First-principles data

When MnAlN₂ (I4̄2d, tetragonal) is calculated with r2SCAN, the enthalpy of formation is -0.92 eV atom⁻¹.
When SrFe6Sb (P-1) is calculated with r2SCAN, the enthalpy of formation is -0.23 eV atom⁻¹.